formula  symmetry  functional  transverse speed of sound in a polycrystal [km/s]  elastic Debye temperature [K]
Cd3HgSe3S  Amm2  PBEsol  1.582  175.9
ordered Rb0.5K0.5HI2  I422  r²SCAN  1.246  124.3